First-principles data

Compound  Case  Functional  Remark  Peak cross-section of the O K-edge absorption (1st of 4 peaks) [Mb]  Peak cross-section of the O K-edge absorption (2nd of 4 peaks) [Mb]  Peak cross-section of the O K-edge absorption (3rd of 4 peaks) [Mb]  Peak cross-section of the O K-edge absorption (4th of 4 peaks) [Mb]
non-crystalline InGaZnO₄  O atom (neighbours Ga at 1.92 Å (which has 4 O), Zn at 2.08 Å (4 O), Zn at 2.08 Å (4 O), In at 2.18 Å (5 O)), pristine structure from quench run 4, 1 eV line broadening, absolute energy scale set by the measured peak of ZnO  LAK with a full core hole on r²SCAN geometries  not checked against measurements; a learned potential made the glass  1.05  1.09  0.40  0.38